We ran GGA-PBEsol on Bi at the Te position (site 2 of 2) in ordered CdSe$_{0.2}$Te$_{0.8}$ (I$\bar{4}$m2) (1 in 12) (remark: doubtful: it relaxed to a cell whose proportions differ from the given one's by over 8%) and found that its substitutional energy is 1.9 eV.
We ran GGA-PBEsol on Sn at the Ga position (site 2 of 2) in Rh$_4$CuZnGa$_2$ (P4/mmm) (1 in 8) and found that its substitutional energy is 0.3 eV.
We ran LDA on In substituting for Pt in 1T-PtSe2 (P-3m1) (1 in 9) (remark: doubtful: it includes the strain energy of another functional's geometry) and found that its substitutional energy is 0.4 eV.
When O at the N position (next to 3 Ta and 3 V) in Ta$_2$NbVN$_4$ (P$\bar{6}$m2) (1 in 16) is calculated with GGA-PBEsol, the substitutional energy is -0.9 eV.
When Cr at the vanadium position in VSnS$_2$Se$_2$ (P$\bar{3}$m1) (1 in 4) is calculated with r2SCAN+rVV10, the substitutional energy is 0.5 eV.
When Hg substituting for Zn (4-fold site) in CrZnSF5 (P1) (1 in 4) is calculated with HSE06, the substitutional energy is 2.6 eV.
When Zr at the Ti position in TiNbCo$_5$Al (P4/mmm) (1 in 4) is calculated with r2SCAN+rVV10, the substitutional energy is 1.0 eV.
When P substituting for O (site 1 of 6) in CoI2O6 (P21) (1 in 24) is calculated with r2SCAN+rVV10 (remark: doubtful: it includes the strain energy of another functional's geometry), the substitutional energy is 4.3 eV.
We ran GGA-PBEsol on Zn at the Ga position in Ca$_2$GaAl$_2$ (C2/m) (1 in 6) and found that its substitutional energy is 0.5 eV.
When Bi substituting for Sn in SnTiO3 (P-1) (1 in 6) is calculated with N12, the substitutional energy is 1.6 eV.
We ran AM05 on Zr at the Hf position in Ca$_2$HfO$_4$ (Pbam) (1 in 4) (remark: doubtful: it includes the strain energy of another functional's geometry) and found that its substitutional energy is 0.3 eV.
We ran MACE-MPA-0 (machine-learned potential) on Mn at the Cu position (site 2 of 2) in CaMg$_6$Cu$_6$ (C2/m) (1 in 12) and found that its substitutional energy is 0.7 eV.
We ran TM on Ga at the Pd position in B2 PdAl (Pm$\bar{3}$m) (1 in 16) (remark: doubtful: it includes the strain energy of another functional's geometry) and found that its substitutional energy is 1.7 eV.
We ran GGA-PBEsol on Sn at the Bi position in LiRuBi$_2$O$_6$ (P2$_1$/c) (1 in 8) (remark: not the ground state) and found that its substitutional energy is -0.6 eV.
When P at the C position (next to 3 Ta and 3 Ti) in Ti$_2$TaAlC$_2$ (P$\bar{3}$m1) (1 in 16) is calculated with PET-MAD-S 1.6 (machine-learned potential), the substitutional energy is 1.4 eV.
When Ti at the In position (6-fold site) in brownmillerite-type Sr$_2$In$_2$O$_5$ (1 in 8) is calculated with SOGGA (remark: doubtful: it includes the strain energy of another functional's geometry), the substitutional energy is -4.2 eV.
We ran GGA-PBEsol on Te at the Br position in Cs$_2$NiBrCl$_5$ (I4mm) (1 in 4) (remark: doubtful) and found that its substitutional energy is -1.3 eV.
When Fe substituting for Ga in Mo4GaSe8 (F-43m) (1 in 4) is calculated with SevenNet-l3i5 (machine-learned potential), the substitutional energy is 1.4 eV.
When La substituting for W in WAl12 (Im-3) (1 in 4) is calculated with GGA-PBEsol, the substitutional energy is 3.4 eV.
When Sb at the Se position (next to 3 Cd and 1 Hg) in Cd$_4$Hg$_3$S$_5$Se$_2$ (Cm) (1 in 6) is calculated with LDA (remark: doubtful: it includes the strain energy of another functional's geometry), the substitutional energy is 1.9 eV.
When Au at the Ag position in Ag$_2$HgSnSe$_2$Te$_2$ (C2) (1 in 8) is calculated with r2SCAN+SOC (remark: doubtful: it includes the strain energy of another functional's geometry), the substitutional energy is 0.4 eV.
We ran BEEF-vdW on Pb substituting for Sn (next to 1 Ge and 3 Sn) in Sn5Ge2Si5 (Pm) (1 in 10) (remark: doubtful: it includes the strain energy of another functional's geometry) and found that its substitutional energy is 0.7 eV.
We ran vdW-DF-cx on Zn at the Au position (site 2 of 3) in ordered LaAu$_2$Ga$_{1.5}$Al$_{0.5}$ (C222) (1 in 12) (remark: doubtful: it includes the strain energy of another functional's geometry) and found that its substitutional energy is 0.2 eV.
We ran GGA-PBEsol on Sb at the Si position in MnCo$_2$Si (P4/mmm) (1 in 8) and found that its substitutional energy is 2.1 eV.
We ran HSE06 on Sb at the Sn position in Ca$_3$ZnAl$_3$Sn$_2$ (P31m) (1 in 12) and found that its substitutional energy is -0.6 eV.
We ran r²SCAN on vanadium at the U position in Cs$_2$UO$_4$ (I4/mmm) (1 in 5) and found that its substitutional energy is 5.6 eV.
When Sb substituting for Zn (site 4 of 4) in HgZn2Te3 (Pm) (1 in 8) is calculated with GGA-PBEsol (remark: doubtful), the substitutional energy is 2.3 eV.
We ran HSE06 on Ge at the Sb position (next to 3 Ag) in Ba$_2$AgAuSb$_2$ (P$\bar{6}$m2) (1 in 8) and found that its substitutional energy is 1.6 eV.
We ran HSE06 on Si at the Ge position in Zr$_2$TiGeO$_8$ (P2) (1 in 4) and found that its substitutional energy is -2.7 eV.
When In substituting for Cd in Na6CdGe2 (C2/m) (1 in 4) is calculated with GGA-PBEsol, the substitutional energy is 0.2 eV.
When P at the As position (site 4 of 4) in Ga$_6$AlAs$_7$ (I$\bar{4}$m2) (1 in 14) is calculated with r2SCAN+SOC (remark: doubtful: it includes the strain energy of another functional's geometry), the substitutional energy is -0.1 eV.
When I at the S position (site 3 of 7) in TaW$_3$S$_7$Te (P1) (1 in 14) is calculated with LDA (remark: doubtful: it includes the strain energy of another functional's geometry), the substitutional energy is 0.7 eV.